First-principles data

At the transition-state theory on r2SCAN+rVV10 level, dicarbonyl(methylcyclopentadienyl)(nitrosyl)molybdenum adsorbed on a full inhibitor layer of bis(dimethylamino)dimethylsilane (bound by SiMe2(NMe2)2 + H* → SiC4H12N* + C2H7N; 1.8 per nm²) on a-Al2O3 with an OH site density of 7.2 sites/nm² (1.11 nm² cell, gas at 10 Pa) (remark: not checked against measurements; one patch of a glass that a learned potential made; the slab has a lower form; with estimated vibrations) shows a log10 θ_eq of the intact molecule at 250 °C, neglecting reactions of -8.6.

At the transition-state theory on rev-vdW-DF2//r2SCAN+rVV10 level, MoO2Br2 adsorbed on a full inhibitor layer of butanethiol (bound by BuSH → C4H9S* + ½ H2; 5.6 per nm²) on bare TiN(100) slab (1.78 nm² cell, gas at 10 Pa) (remark: not checked against measurements; the reference layer relaxed to a lower form; with estimated vibrations) shows a log10 θ_eq of the intact molecule at 400 °C, neglecting reactions of -11.5.

At the transition-state theory on r2SCAN+rVV10 level, MoOCl4 adsorbed on a full inhibitor layer of pyridine (bound by pyridine → C5H4N* + ½ H2; 4.7 per nm²) on bare W(110) surface (1.48 nm² cell, gas at 10 Pa) (remark: not checked against measurements; each molecule is taken to wait as the bound ion; the adsorbed precursor is ionized, so this holds only at about one per cell; with estimated vibrations) shows a log10 θ_eq of the intact molecule at 400 °C, neglecting reactions of 0.0.

At the transition-state theory on r2SCAN+rVV10 level, hexafluoroacetylacetone (enol) adsorbed on methylated amorphous SiO2 (a model of SiOCH), with 2.8 Si-CH3 and 1.4 OH per nm² (1.45 nm² cell, gas at 10 Pa) (remark: not checked against measurements; one patch of a glass that a learned potential made; the slab may have a lower form) shows a log10 θ_eq of the intact molecule at 250 °C, neglecting reactions of -6.8.